compound  space group  case  method  remark  result
layered LiNbO2  -  point defect N_O, on 1 of 16 sublattice sites  SevenNet-0+D3(BJ) (machine-learned potential)  -  substitution energy 2.85 eV
Mg3Br5Cl  -  2D form  HSE06  -  electron affinity (EA) 2.00 eV
fluorite-type PtAl2 (111)  -  thickness t = 13.6 Å  PBE  -  near-Fermi-level density of states (DOS, window half-width ≈ 0.2 eV) 0.456 states/eV per atom
CoNiSi4 (110)  I41/amd  thickness t = 5.7 Å  PBEsol  -  near-Fermi-level density of states (DOS, window half-width ≈ 0.2 eV) 0.575 states/eV per atom
Ga3NPAs  Cm  -  vdW-DF-cx  -  computed electronic band gap 0.00 eV
CeHfN2 (110)  P4/mmm  thickness t = 7.1 Å  PBEsol  -  mean nearest-neighbor separation 2.274 Å; slab thickness between the outermost nuclei 4.992 Å; minimum distance between any two atoms 2.088 Å
K2AgAuO4  P-1  -  HSE06  doubtful: it includes the strain energy of another functional's geometry  E_mix (ref. KAgO2 and KAuO2, both P21/c) -1.234 meV atom⁻¹
MoVS4  Pmma  2D form, 1-layer  PBE+D3(BJ)  -  energy of cleavage 0.58 J m⁻²
LiOH  P4/nmm  sheet, 3 layers  PBE  -  IP 4.63 eV
hexagonal La2O3  P-3m1  point defect P_O (6-fold site), +1.5% biaxial strain in the (0001) plane, 1/18 doping  SevenNet-0 (machine-learned potential)  -  substitution energy 4.86 eV
InGa2SbAs2  P3m1  (11-20) surface, 4.3 Å film  PBE  -  mean nearest-neighbor separation 2.510 Å; slab thickness between the outermost nuclei 2.939 Å; minimum distance between any two atoms 2.437 Å
Sr2RuPbO6  C2/m  -  r²SCAN  doubtful: it includes the strain energy of another functional's geometry  E_mix (ref. SrRuO3 and SrPbO3, both Cmcm) -6.895 meV atom⁻¹
ThCr2Si2-type SrCo2P2 (101)  I4/mmm  thickness t = 3.5 Å  PBEsol  -  largest local magnetic moment (spin contribution) 0.630 μB
zinc-blende SiGe (110)  F-43m  hydrogen-terminated film, 3.9 Å thick  vdW-DF-cx  -  IP 5.01 eV
In4AlAs2Sb3 (010)  Cm  thickness t = 4.5 Å  HSE06  -  IP 5.38 eV
HfGa2 (001)  I41/amd  thickness t = 6.3 Å  vdW-DF-C09  -  workfunction 3.98 eV